Computed values

formula & symmetry & functional & remark & result \\
\hline
HfSi4C5 & P3m1, No. 156 & PET-OMat-S (machine-learned potential) & without LO-TO splitting & highest optical phonon frequency at Γ 875 1/cm \\
BeGeCTe & I212121, No. 24 & DFT-r2SCAN & - & average volume per atom 17 Å3/atom \\